{"compound": "Cs4Cl3Br", "space_group": "I4/mmm", "system": "(100) surface, 3.5 Å film", "method": "r2SCAN", "surface energy γ [J/m^2]": 0.12}
{"compound": "As1 Cd1 P1 Sr2 (110)", "space_group": "Cmc21, No. 36", "system": "slab thickness = 12.6 Å", "method": "PBEsol", "ionization energy [eV]": 2.85}